compound; symmetry; system; functional; result
trigonal Sr5NiSn3O12; P31m, no. 157; -; PBE+U; largest local magnetic moment (spin contribution) 1.690 μB
rhombohedral ScBi2AlO6; R3, no. 146; (0001) biaxial strain, ε = +1%; HSE06; calculated bandgap 4.2 eV
γ-dicalcium silicate; -; -; PBEsol; calculated bandgap 4.2 eV
ε-tantalum nitride; P-62m, no. 189; -; r2SCAN+rVV10; mean density of states in a window of roughly ±0.2 eV centred on EF 0.085 states/eV per atom